cubic rocksalt (B1) ZnO with lithium and indium substituting 4.17% and 4.17% of the cations, respectively, stress-free, Zn44Li2In2O48 SQS supercell, one configuration by r2SCAN+rVV10 → mean Bader net atomic charge on zinc 1.33 e, mean Bader net atomic charge on indium 1.93 e, mean Bader net atomic charge on lithium 0.91 e, mean Bader net atomic charge on oxygen -1.34 e
O-deficient, Zn-doped monoclinic Hf0.5Zr0.5O2 (P21/c), 3.12% of cation sites holding Zn and 1.56% of O sites empty for charge neutrality, film constrained in plane to the (001) net of the polar phase, biaxially strained by +2%, own lowest-energy orientation, alloy modeled by one Zr16Hf15ZnO63 SQS by r2SCAN+rVV10 → mean Bader net atomic charge on zinc 1.37 e, mean Bader net atomic charge on hafnium 2.72 e, mean Bader net atomic charge on zirconium 2.68 e, mean Bader net atomic charge on oxygen -1.35 e
random zinc-blende Zn0.75Cd0.25Se alloy by r2SCAN meta-GGA → average Bader atomic charge of Zn 0.84 e, average Bader atomic charge of Cd 0.81 e, average Bader atomic charge of Se -0.83 e
layered hexagonal (held flat) ZnO with uncompensated vacancies on 4.17% of the O sites, stress-free, Zn48O46 cell by r2SCAN+rVV10 → mean Bader net atomic charge on zinc 1.25 e, mean Bader net atomic charge on oxygen -1.31 e
wurtzite ZnO with Ca on 41.7% of the cation sites, stress-free, one quasi-random Zn28Ca20O48 cell by r2SCAN+rVV10 → mean Bader net atomic charge on zinc 1.26 e, mean Bader net atomic charge on calcium 1.53 e, mean Bader net atomic charge on oxygen -1.37 e
random wurtzite Zn0.917Mg0.083O alloy by r2SCAN meta-GGA → average Bader atomic charge of Zn 1.29 e, average Bader atomic charge of Mg 1.74 e, average Bader atomic charge of O -1.33 e
layered hexagonal phase of Zn0.67Mg0.33O with gallium on 12.5% of the cation sites and a compensating cation-vacancy concentration of 6.25% of those sites, constrained to stay flat, stress-free, Zn23Mg16Ga6O48 SQS supercell, one configuration by r2SCAN+rVV10 → mean Bader net atomic charge on zinc 1.31 e, mean Bader net atomic charge on magnesium 1.74 e, mean Bader net atomic charge on gallium 1.94 e, mean Bader net atomic charge on oxygen -1.45 e
t-Hf0.5Zr0.5O2:Zn (P42/nmc) with 9.38% Zn on the cation sublattice and 4.69% charge-compensating V_O on the O sublattice, stress-free, Zr15Hf14Zn3O61 SQS supercell, one configuration by r2SCAN+rVV10 (remark: the tetragonal cell is distorted, and is tetragonal only on average) → mean Bader net atomic charge on zinc 1.36 e, mean Bader net atomic charge on hafnium 2.73 e, mean Bader net atomic charge on zirconium 2.69 e, mean Bader net atomic charge on oxygen -1.35 e
wurtzite ZnO with Ca on 8.33% of the cation sites, (0001) film at +2% biaxial strain, one quasi-random Zn44Ca4O48 cell by r2SCAN+rVV10 → mean Bader net atomic charge on zinc 1.28 e, mean Bader net atomic charge on calcium 1.54 e, mean Bader net atomic charge on oxygen -1.30 e
wurtzite ZnO with 25% Cd on the cation sublattice, (0001) thin film under +2% biaxial strain, one quasirandom Zn36Cd12O48 supercell by r2SCAN+rVV10 → mean Bader net atomic charge on zinc 1.29 e, mean Bader net atomic charge on cadmium 1.21 e, mean Bader net atomic charge on oxygen -1.27 e
w-ZnO with 12.5% La and 6.25% compensating vacancies on the cation sublattice, stress-free, Zn39La6O48 SQS supercell, one configuration by r2SCAN+rVV10 → mean Bader net atomic charge on zinc 1.28 e, mean Bader net atomic charge on lanthanum 2.11 e, mean Bader net atomic charge on oxygen -1.30 e
vacancy-compensated Y-doped zinc-blende Zn0.67Mg0.33O (Y on 8.33% and vacancies on 4.17% of cation sites), stress-free, Zn26Mg16Y4O48 SQS supercell, one configuration by r2SCAN+rVV10 → mean Bader net atomic charge on zinc 1.26 e, mean Bader net atomic charge on magnesium 1.73 e, mean Bader net atomic charge on yttrium 2.17 e, mean Bader net atomic charge on oxygen -1.44 e
wurtzite ZnO with 33.3% Mg on the cation sublattice, (0001) thin film under -1% biaxial strain, one quasirandom Zn32Mg16O48 supercell by r2SCAN+rVV10 → mean Bader net atomic charge on zinc 1.28 e, mean Bader net atomic charge on magnesium 1.73 e, mean Bader net atomic charge on oxygen -1.43 e
wurtzite ZnO with Li on 4.17% of the cation sites and Ga on 4.17% of the cation sites, stress-free, one quasi-random Zn44Li2Ga2O48 cell by r2SCAN+rVV10 → mean Bader net atomic charge on zinc 1.29 e, mean Bader net atomic charge on lithium 0.89 e, mean Bader net atomic charge on gallium 1.91 e, mean Bader net atomic charge on oxygen -1.30 e
S-doped wurtzite Zn0.67Mg0.33O (2.08% anion substitution), stress-free, Zn32Mg16O47S SQS supercell, one configuration by r2SCAN+rVV10 → mean Bader net atomic charge on zinc 1.27 e, mean Bader net atomic charge on magnesium 1.74 e, mean Bader net atomic charge on oxygen -1.43 e, mean Bader net atomic charge on sulfur -1.04 e
zinc blende Zn0.67Mg0.33O with uncompensated vacancies on 2.08% of the O sites, stress-free, one quasi-random Zn32Mg16O47 cell by r2SCAN+rVV10 → mean Bader net atomic charge on zinc 1.23 e, mean Bader net atomic charge on magnesium 1.73 e, mean Bader net atomic charge on oxygen -1.42 e
zincblende ZnO with 4.17% Sr cation substitution, stress-free, Zn46Sr2O48 SQS supercell, one configuration by r2SCAN+rVV10 → mean Bader net atomic charge on zinc 1.28 e, mean Bader net atomic charge on strontium 1.54 e, mean Bader net atomic charge on oxygen -1.29 e